| formula | case | method | remark | result |
|---|---|---|---|---|
| HfO2/SiO2 gate stack on Si(110) | Hf atom (bonded to 7 O at 1.99 to 2.38 Å; 1.9 Å from the defect's centre; 5.1 Å into the amorphous HfO2 from the SiO2/HfO2 interface nearest the channel's lower face) at an O vacancy (charge +2; 4.8 Å into the amorphous HfO2 from the SiO2/HfO2 interface nearest the channel's upper face) in a stack | HSE06 ΔSCF | atoms' shifts narrowly missed their lab check; one small model of the interface; includes a wider rearrangement of the stack; without the defect, a final state kept from drawing electrons into an empty level; a final state kept from drawing electrons into an empty level; the frozen core made Hf's shifts 21% too large in test molecules | defect-induced shift in the Hf 4f binding energy of the same atom 0.56 eV |
| hafnon (HfSiO4) | complex of substitutional Al on the Si site and substitutional F on the O site, charge 0, atom: Hf with 7 O at 2.05 to 2.28 Å and 1 F at 2.18 Å, 2.2 Å from the defect | PBEsol ΔSCF on r2SCAN geometries | such values missed their lab check, which had only other elements; the frozen core may make Hf's shifts 10 to 20% too large | change in hafnium 4f binding energy from its perfect-crystal value 0.27 eV |